Ag6La5Sr (Cmmm), (100) slab, 8.0 Å thick film / r2SCAN+SOC / density of states within about 0.2 eV of the Fermi level 0.951 states/eV per atom
Co4Cu (P-6m2), Ag substituting for Cu, 25% Ag / HISS (remark: doubtful: the cell isn't fully relaxed) / density of states within about 0.4 eV of the Fermi level 0.298 states/eV per atom / spin polarisation near the Fermi level -25.53 % / net spin moment of the cell 30.4 μB / largest spin moment on one atom 2.201 μB
Al3Ir2NiY3 (P-62m) / DFT (PBEsol) / elastic constant C33 158.7 GPa / elastic constant C44 63.29 GPa / Poisson's ratio (Hill average) 0.345 / longitudinal speed of sound in a polycrystal 4.713 km/s / transverse speed of sound in a polycrystal 2.295 km/s / elastic Debye temperature 291.6 K
AgCNO (P21/m), In atom occupying an Ag lattice site (In_Ag), 1 out of 8 / GW (G0W0 from r2SCAN) / theoretical widest gap near the Fermi level 4.414 eV / theoretical gap between filled and empty levels 4.414 eV
C3Ta4V2 (P3m1), neutral O at an interstitial site (O_i), 36-atom cell, μi = μi(pure element) / r2SCAN meta-GGA / defect formation energy -2.41 eV
Ca3NbO8V (Cm) / r2SCAN meta-GGA / volume 13.9 Å³/atom
V6Mo5Ir (Immm) / r2SCAN+D3(BJ)+SOC / density of states within about 0.4 eV of the Fermi level 0.560 states/eV per atom
perovskite O3VY (Pnma), (100) slab, 11.2 Å thick film / r2SCAN meta-GGA / ionization energy 3.62 eV
Sb5Se8 (F-43m), (001) slab, 17.5 Å thick film / r2SCAN+D4+SOC (remark: doubtful: the cells may differ in a second way, such as a distortion that only some of them made, so their differences needn't come from the stated change) / work function 4.70 eV
BiAs3Se6 (P21/m) / DFT-LDA / hole mass (harmonic mean over directions) 0.511 m_e
LiInS2 (Pna21) / HSE06 hybrid DFT / theoretical smallest direct gap 3.344 eV; vs lab value: band gap = 3.6 eV
AgAl9CuPt (P4mm), neutral C at an interstitial site (C_i), 48-atom supercell / r2SCAN meta-GGA / density of states within about 0.4 eV of the Fermi level 0.293 states/eV per atom
PtAu (P4/nmm), (001) surface, 8.1 Å film / r2SCAN meta-GGA / work function 5.23 eV
thoreaulite (O6SnTa2), Sc atom occupying a Ta lattice site (Sc_Ta), 1 out of 8 / HSE06 hybrid DFT (remark: doubtful: it includes the strain energy of another functional's geometry) / substitution energy 0.95 eV
RuSi2Ti2, (100)-oriented slab, thickness ≈ 9 Å, indices referred to the ordered cell, Hf substituted for the outermost Ti / MS1 / work function 3.97 eV
LiNbO3-type ZnTiO3 (R3c), Ir substituting for Ti, 1 in 8 / vdW-DF2 (remark: doubtful: differences from other cells or methods may come from unequal k-meshes, smearings or other settings) / largest spin moment on one atom 0.605 μB